First-principles data

formula & space group & system & functional & remark & result \\
\hline
reaction Al(CH3)2Cl* → Al(CH3)2* + Cl* on Al-terminated RuAl(100) precovered with 1.9 dmbd per nm² & - & 1.61 nm² cell, dmbd: 2,3-dimethylbutadiene & r²SCAN+rVV10//rev-vdW-DF2 & the same calculation in rev-vdW-DF2 missed its lab check on clean surfaces' barriers; the barrier may be too high, as the path starts above the reactants' lowest state; the saddle has no imaginary mode on a rigid slab; the clean surface's cell may differ in width & transition-state energy relative to that on the clean surface, both referenced to the gas phase 0.38 eV \\
cassiterite (SnO$_2$) & - & gallium–hydrogen complex ($\mathrm{Ga_{Sn}}$–$\mathrm{H_{i}}$), charge +1, spin 1/2, about C1 symmetry, nucleus: H with 1 O at 0.98 Å, part of the defect, 2.45 Å from the atom with the most spin & DD-PBE0 on HSE06 geometries & - & A$_{iso}$(¹H) 0.23 MHz; ¹H dipolar hyperfine coupling T (A∥ = a$_{iso}$ + 2T) 4.85 MHz; N↑ − N↓ in the atom's Voronoi cell 0.002 electrons \\
α-Al$_2$O$_3$ & No. 167 & hafnium–vacancy complex ($\mathrm{Hf_{Al}}$–$\mathrm{Va_{Al}}$), charge -1, spin 1/2, about C1 symmetry, nucleus: Al with 6 O at 1.83 to 1.96 Å, 1.87 Å from the atom with the most spin & HSE & the isotropic part lacks core polarization & smallest-magnitude principal component of A(²⁷Al) -21.9 MHz; aluminum-27 A-tensor principal value ranked second by magnitude -25.3 MHz; principal ²⁷Al hyperfine coupling of largest magnitude -26.1 MHz \\
rutile TiO$_2$ & No. 136 & gold dopant on a titanium site ($\mathrm{Au_{Ti}}$), net spin 1 μB at charge 0 and 0 μB at charge -1, in a metastable form at charge 0 and -1 & HISS & one charge is never the lowest (negative U); depends on the cell's size; the host also self-traps holes; a lower state was found; such barriers missed their lab check, and real ones can be far lower & height of the crossing point above the initial-state minimum in the configuration coordinate diagram, hole capture at q = -1 0.33 eV; hole capture barrier from Marcus theory (initial charge state -1) 0.31 eV \\
loss of H from cyclo[C(C(CH)(CH$_3$))CHCHC(CH$_3$)(O)CHCH]* to the surface, giving cyclo[C(C(CH)(CH$_3$))CCHC(CH$_3$)(O)CHCH]* + H*, on Ru(10$\bar{1}$1) & - & - & harmonic transition-state theory on RPBE//rev-vdW-DF2 & - & log10 k$_{fwd}$ (s⁻¹) at 200 °C 10.2; log10 k$_{fwd}$ (s⁻¹) at 300 °C 10.7; log10 k$_{fwd}$ (s⁻¹) at 400 °C 11.1; lg(k$_{rev}$/s⁻¹) at 300 °C, site-normalised, unit coverages 6.3 \\
SrF$_2$(s) & Fm-3m & etch reaction SrF2(s) + 2 NH3(g) → Sr(NH2)2(g) + 2 HF(g) & HSE06-D3(BJ)//r²SCAN+rVV10 & only r2SCAN+rVV10 has a lab check's verdict & overall energy of reaction per atom etched 7.85 eV \\
bare monoclinic HfO2(-111) & - & band of the Hf-Cl stretch of Cl bonded to Hf (one mode per cell) at the reacting site before the step HfCl3* → HfCl2* + Cl* (earlier: HfCl4 dissociates at its bond to Cl), 1.3 nm² cell & rev-vdW-DF2 & - & average length of the stretching bonds 2.319 Å \\
monoclinic (P21/c) HfO2 with Mg on 3.12% of the cation sites and Ta on 6.25% of the cation sites & - & stress-free, one quasi-random Hf29Ta2MgO64 cell & HSE & not checked against measurements & average ion-clamped dielectric constant ε$_∞$ 4.29 \\
the reaction Si2Cl6* → 2 SiCl3* on Si-terminated NiSi2(111) precovered with 15.6 Si per nm² & - & 1.15 nm² cell & harmonic transition-state theory on RPBE//rev-vdW-DF2 & a lower path, on which other bonds change too, may exist; only an estimate, as no saddle converged; may be too fast, as any rise to the separated fragments isn't counted; further bonds break past the saddle & log10 of the reaction probability per incident gas molecule at 300 °C -32.0 \\
a-InGaZnO (In:Ga:Zn = 3:1:1) & - & In atom (bonded to 5 O; 2.68 Å from the defect) at interstitial H (charge -1; as a hydroxyl; nearest metals In at 2.7 Å, In at 2.7 Å, In at 2.7 Å, In at 2.8 Å and Ga at 3.1 Å) & r²SCAN & not checked against measurements; a learned potential made the glass; metals trap two of the electrons, and in HSE06 such forms are almost never as stable as charge +1; includes a lasting rearrangement of the glass; without the cell's charged background, about 0.2 eV higher per unit of positive charge; with the core hole its sign may differ & initial-state In 1s core-level shift (CLS) from the mean In binding energy in the defect-free film -0.28 eV; change in the atom's initial-state In 1s binding energy on introducing the defect -0.59 eV \\
zinc-blende AlAs & F-43m & Re on Al's site & HSE & a charge may not be stable & most positive stable charge 2 e; lower end of the stable charge-state range -1 e \\
CHOH on the Ir(111) surface at a hexafluoroacetylacetonate precoverage of 1.9 nm⁻² & - & 1.61 nm² cell, hfac: hexafluoroacetylacetonate & optB88-vdW//rev-vdW-DF2 & the same calculation in rev-vdW-DF2 missed its lab check on clean surfaces & formation energy taking CH$_4$(g), H$_2$O(g) and H$_2$(g) as reference states 0.83 eV \\
cubic In$_2$O$_3$ (space group Ia-3) in which Se replaces 3.12% of the In atoms (9.5×10²⁰ cm⁻³) & - & periodic array of neutral dopants, site beside 6 O, at the undoped r2SCAN lattice, site symmetry 1, no spin-orbit coupling & TASK on r²SCAN geometries & not checked against measurements; another form is close in energy, and other methods may prefer it & theoretical average energy of the next-to-lowest dopant band within the band gap, referenced to the valence-band maximum 0.52 eV; theoretical bottom of the second impurity band from the bottom of the gap, referenced to the valence band maximum 0.42 eV; theoretical top of the second-lowest impurity band in the band gap, measured from the valence band maximum 0.55 eV; occupation of the second-lowest in-gap impurity band 100 %; Se weight of the second-lowest in-gap impurity band 15 %; Se neighbor projection of the second-lowest in-gap impurity band 66 % \\
gaseous FeCl(CO)3 & - & name: tricarbonylchloroiron & CCSD(T)//ωB97X-D3(BJ) & not checked against measurements; a ground state's spin is unsure; spin-contaminated & electron affinity E(optimized neutral) − E(optimized anion) 2.75 eV \\
wurtzite ZnO & No. 186 & manganese dopant on a zinc site ($\mathrm{Mn_{Zn}}$), charge +1, 4 unpaired electrons, no free-carrier scattering, 1e20 defects/cm³, averaged over directions & PBEsol (partly with r²SCAN force constants) + T-matrix and Boltzmann transport & the same calculation in r2SCAN missed its lab check on dopants that give free carriers; leaves out scattering by the defect's spin or reorientation; from a small supercell, whose images affect the defect strongly; sensitive to a small gap between the defect's levels & phonon thermal conductivity at 300 K with the defect's mass mismatch but unchanged force constants 46.0 W/(m K) \\
cubic diamond (C) & - & beryllium–nitrogen complex ($\mathrm{Be_{C}}$–$\mathrm{N_{C}}$), charge +1, spin 1, about C3v symmetry, nucleus: N with 3 C at 1.51 Å and 1 Be at 1.59 Å, part of the defect, 2.75 Å from the atom with the most spin & PBEsol on HSE06 geometries & - & ¹⁴N Fermi contact hyperfine constant -1.08 MHz; ¹⁴N dipolar HFCC A$_{dip}$ (A∥ = A$_{iso}$ + 2A_dip) -0.12 MHz; ¹⁴N nuclear quadrupole coupling constant -4.81 MHz; N↑ − N↓ in the atom's Voronoi cell 0.009 electrons \\
VN(100), initially unterminated, after 1.5 N/nm² were exchanged for 3 Cl each & - & removal of one surface atom as VCl(g), 0.67 nm² cell & rev-vdW-DF2//r²SCAN+rVV10 & not checked against measurements; an upper bound; its electronic state is in doubt & removal energy of the most easily removed site found, with surface species providing any ligands 6.29 eV \\
clean Ta(110) & - & surface Ta atom (bonded to 10 Ta, and to 2 Cl of the adsorbate; 0.2 Å above the adsorbate-free surface's top heavy atom; one of 2 alike) beside the adsorbed product of the step TiCl3* → TiCl2* + Cl* (earlier: TiCl4 dissociates at its bond to Cl), coverage 0.81 per nm² & r²SCAN+rVV10 & may be in another magnetic state; the product may have lower forms & shortest Ta-Ta bond distance 2.87 Å; longest Ta-Ta bond distance 3.35 Å; distance from Ta to the nearest Cl atom of the adsorbate 2.70 Å; max. Ta-Cl bond length (substrate-adsorbate) 2.77 Å \\
4H-SiC & - & chlorine–scandium complex ($\mathrm{Cl_{C}}$–$\mathrm{Sc_{Si}}$), 4H polytype, charge +1, spin 1/2, on the quasi-cubic site of C and the quasi-cubic site of Si, about Cs symmetry, nucleus: Cl with 3 Si at 2.24 to 2.53 Å and 1 Sc at 2.49 Å, part of the defect, 2.53 Å from the atom with the most spin & r²SCAN on HSE06 geometries & - & N↑ − N↓ in the atom's Voronoi cell 0.023 electrons \\
ZB GaAs & - & boron–hydrogen complex ($\mathrm{B_{Ga}}$–$\mathrm{H_{i}}$), charge +1, Cs symmetry, local vibrational mode: the highest of 6, mainly a stretch of As-H & r²SCAN & the structure may be metastable in r2SCAN & mode kinetic energy fraction on the defect H 0.99; angle between ⟨111⟩ and the displacement of the defect H atom 3 ° \\
monoclinic ZrO$_2$ & No. 14 & chlorine–hydrogen complex ($\mathrm{Cl_{O}}$–$\mathrm{H_{i}}$), charge -1, spin 1/2, on the O site with 3 Zr at a mean 2.09 Å, about C1 symmetry, nucleus: O with 4 Zr at 2.14 to 2.23 Å, 2.17 Å from the atom with the most spin & HSE & - & isotropic part of the ¹⁷O hyperfine tensor 0.55 MHz; ¹⁷O anisotropic hfi parameter (A∥ − a)/2 -2.90 MHz; e²qQ/h for ¹⁷O -0.86 MHz; quadrupolar asymmetry parameter η$_Q$ 0.61; N↑ − N↓ in the atom's Voronoi cell 0.035 electrons; atomic p spin population ρ$_p$ (PAW sphere) 0.003 electrons \\
HCOOH adsorbed on Cl-terminated Ge(100)-(2×1) with one Cl per dimer atom & - & coverage 0.78 per nm², intact & ωB97M-V//r²SCAN+rVV10 & not checked against measurements & adsorbate binding energy E$_b$ (more negative = stronger binding) -0.58 eV \\
amorphous Al$_2$O$_3$/amorphous InGaZn$_4$O$_7$ heterostructure & - & Al atom (bonded to 3 O at 1.76 to 1.78 Å and 1 N at 1.89 Å; bonded to the added N; 5.2 Å into the amorphous Al2O3 from the interface) at an O vacancy with added N (charge +1; 5.3 Å into the amorphous Al2O3 from the interface) in a stack & HSE06 ΔSCF & atoms' shifts narrowly missed their lab check; one small model of the interface; the frozen core made Al's shifts 12% off in test molecules & Al 2p CLS vs. mean BE inside defect-free a-Al$_2$O$_3$ 0.34 eV \\
hexagonal La$_2$O$_3$ & - & hafnium–oxygen complex ($\mathrm{Hf_{La}}$–$\mathrm{O_{i}}$), charge 0, spin 1/2, about Cs symmetry, nucleus: La with 8 O at 2.38 to 2.97 Å, 2.97 Å from the atom with the most spin, mean of 2 alike & DD-PBE0 on HSE06 geometries & this charge is never the stable one; the isotropic part lacks core polarization & isotropic HFCC for lanthanum-139 -18.2 MHz; anisotropic ¹³⁹La hyperfine coupling constant b (A∥ = a + 2b) -1.30 MHz \\
perovskite SrHfO$_3$ with 1 Zn substituting for Hf and 1 O vacancy per 8 formula units & - & lowest arrangement found, stress-free, space group P1, pseudocubic axes a ≤ b ≤ c, single domain at 0 K and fixed strain & GGA-PBEsol & the same calculation in r2SCAN+rVV10 missed its lab check & lowest eigenvalue of ε(0) 23.2; intermediate principal value of the static permittivity tensor 27.2; max. principal static k-value 29.5 \\
amorphous SiO$_2$ with 4.1 OH/nm² & - & gain peak (mostly the O-H stretch of hydrogen-bonded OH bonded to Si; the lower in wavenumber of 2 such) in the infrared difference spectrum (after less before, reacting groups only, field normal to the surface, 20 cm-1 line width) of the step O-H* + Si(nPr)(OMe)3 → O-Si(OMe)3* + C3H8, 1.5 nm² cell & r²SCAN+rVV10 & not checked against measurements; one small patch, and a learned potential made the glass; the product may have lower forms & ΔI$_{IR}$ gained per cell (equal-height single line) 39 km/mol \\
Ca,Ta co-doped antipolar orthorhombic Pbca HfO$_2$ with 6.25% Ca and 12.5% Ta on the cation sites & - & stress-free, one quasi-random Hf26Ta4Ca2O64 cell & LDA & not checked against measurements & pseudocubic short-axis length 4.948 Å; intermediate axis length of the pseudocubic unit cell 5.006 Å; long-axis lattice parameter of the pseudocubic cell 5.177 Å \\
gaseous CoCp(thf) & - & name: (cyclopentadienyl)(tetrahydrofuran)cobalt & ωB97X-D3(BJ) & - & Hirshfeld charge of the cobalt atom 0.06 e; charge on the Cp moiety from Hirshfeld population analysis -0.31 e; HPA charge on the THF ligand 0.26 e; spin population (Hirshfeld) of the cobalt atom 1.85; Hirshfeld spin on Cp 0.10; Hirshfeld spin population on the tetrahydrofuran ligand 0.04 \\
amorphous Nb2O5 & - & one H2O molecule, at one cell's bottleneck, in a ring of 8 Nb and 8 O atoms, centred 2.13 Å from the nearest atom of the undisturbed glass, closest contact H to O 1.68 Å, at the transition state & r²SCAN+rVV10 & a learned potential made the glass; for the intact gas, which may also react with the glass; the energy may include a settling of the glass; a lower path may be missing & net Bader charge on the molecule 0.00 e; maximum bond length in the molecule 0.980 Å; displacement of the most displaced atom of the amorphous host 0.43 Å; host strain energy 0.62 eV \\
amorphous Ga$_2$O$_3$ & - & O atom (bonded to 3 Ga at 1.83 to 2.01 Å) (the 5th highest in coupling of 5 such), defect-free, quenched sample 6 & r²SCAN & such values missed their lab check; a learned potential made the glass & oxygen-17 quadrupolar coupling C_Q 4.59 MHz; η$_Q$ 0.65 \\
gaseous Ti(NHMe)(NMe2)3 & - & name: tris(dimethylamido)(methylamido)titanium & G0W0@ωB97X-D3(BJ)//ωB97X-D3(BJ) & not checked against measurements & binding energy of occupied level 13 counted down from the HOMO, degenerate levels counted once 15.4 eV; binding energy of occupied level 14 counted down from the HOMO, degenerate levels counted once 15.6 eV; binding energy of occupied level 15 counted down from the HOMO, degenerate levels counted once 19.5 eV; binding energy of occupied level 16 counted down from the HOMO, degenerate levels counted once 20.9 eV; binding energy of occupied level 17 counted down from the HOMO, degenerate levels counted once 22.5 eV; binding energy of occupied level 18 counted down from the HOMO, degenerate levels counted once 25.9 eV \\
rhombohedral BaTiO3 & R3m & interstitial As & HSE & a lower state may be missing; the host's gap is unsure; this method missed its lab check & transition level (+3/+1) below E$_c$ 0.95 eV; transition level (+1/-1) below E$_c$ 0.82 eV \\